Computed values

formula & symmetry & case & theory & remark & result \\
\hline
Na₂BaSnO₄ & P6̄m2 & - & MACE-MPA-0 (machine-learned potential) & - & elastic constant C11 -12.21 GPa; elastic constant C12 145.0 GPa; elastic constant C13 18.95 GPa; elastic constant C33 114.4 GPa; elastic constant C44 28.42 GPa \\
CoCuAl₆ & P6̄m2 & - & PET-OMat-S (machine-learned potential) & - & elastic constant C11 131.9 GPa; elastic constant C12 142.3 GPa; elastic constant C13 53.80 GPa; elastic constant C33 183.9 GPa; elastic constant C44 25.79 GPa \\
Ca3ZrCAs2 & P-6m2 & - & MACE-MPA-0 (machine-learned potential) & - & elastic constant C11 45.82 GPa; elastic constant C12 69.17 GPa; elastic constant C13 45.73 GPa; elastic constant C33 59.65 GPa; elastic constant C44 22.56 GPa \\
B2 TiRh & Pm3̄m & - & r2SCAN & doubtful: the cell is unstable against strain in DFT & elastic constant C11 144.9 GPa; elastic constant C12 232.6 GPa; elastic constant C44 59.88 GPa \\
AgCuNiSn & F4̄3m & - & MACE-MPA-0 (machine-learned potential) & - & elastic constant C11 96.47 GPa; elastic constant C12 111.2 GPa; elastic constant C44 35.59 GPa \\
MnFeCoIn & F4̄3m & - & PET-OMat-S (machine-learned potential) & - & elastic constant C11 79.66 GPa; elastic constant C12 81.80 GPa; elastic constant C44 66.89 GPa \\
TiGe & F4̄3m & - & MACE-MPA-0 (machine-learned potential) & doubtful: the cell is unstable against strain in DFT & elastic constant C11 46.39 GPa; elastic constant C12 52.84 GPa; elastic constant C44 -12.16 GPa \\
ε-hafnium dihydride & - & - & SevenNet-l3i5 (machine-learned potential) & - & elastic constant C11 237.6 GPa; elastic constant C12 139.2 GPa; elastic constant C13 117.1 GPa; elastic constant C33 151.8 GPa; elastic constant C44 41.45 GPa \\
HfSiC₂ & P3m1 & - & PBE & doubtful: the cell is unstable against strain in DFT & elastic constant C11 284.8 GPa; elastic constant C12 95.31 GPa; elastic constant C13 94.27 GPa; elastic constant C33 355.8 GPa; elastic constant C44 -5.42 GPa \\
LaLuO₃ (lanthanum lutetium oxide) & P3m1 & - & PBE & doubtful: the cell is unstable against strain in DFT & elastic constant C11 205.4 GPa; elastic constant C12 141.2 GPa; elastic constant C13 77.26 GPa; elastic constant C33 141.6 GPa; elastic constant C44 62.25 GPa \\
PbZnSeTe & R3m & - & PET-MAD-S 1.6 (machine-learned potential) & - & elastic constant C11 4.14 GPa; elastic constant C12 61.45 GPa; elastic constant C13 -1.30 GPa; elastic constant C33 14.09 GPa; elastic constant C44 -40.46 GPa \\
Na₂O (sodium oxide) & Pn3̄m & keeping the Ag₂O lattice & RPBE & - & elastic constant C11 35.30 GPa; elastic constant C12 47.77 GPa; elastic constant C44 11.80 GPa \\